## extra Ir atom in organosilicate glass (SiCOH), CH2 bridge fraction 25%, defect charge +2, energetically preferred site of each cell, arithmetic mean over cells
r²SCAN results
remark: this method missed its lab check; the glass is a bond-switching model; an electronic state is unsure
separation of the iridium atom from its closest neighbor: 1.87 Å

## a-SiO2 with one OH per six Si and one extra Ir atom, defect charge -1, energetically preferred site of each cell, arithmetic mean over cells
r²SCAN results
remark: this method missed its lab check; the glass is a bond-switching model
separation of the iridium atom from its closest neighbor: 1.53 Å

## iridium interstitial in amorphous Na2Si2O5, defect charge -1, energetically preferred site of each cell, arithmetic mean over cells
r²SCAN results
remark: this method missed its lab check; a learned potential made the glass
separation of the iridium atom from its closest neighbor: 2.00 Å